DFT results

Calculations on Cr8Tc (I4/mmm) with Meep, on r²SCAN yield a WGP extinction ratio at 248 nm of 29.9 dB and a pass-axis transmittance of the wire grid at 248 nm of 60 %.

Calculations on iron metagermanate clinopyroxene with Meep, on r²SCAN+U with the gap of HSE06 yield a WGP extinction ratio at 248 nm of 5.3 dB and a pass-axis transmittance of the wire grid at 248 nm of 80 %.